Simulation summary

SbGaS2Te (space group Imm2) | r2SCAN meta-GGA | a-axis lattice constant: 7.263 Å | lattice parameter b: 8.891 Å | lattice parameter c: 9.609 Å | crystal density: 4.102 g/cm³ | mean nearest-neighbour (NN) spacing: 2.441 Å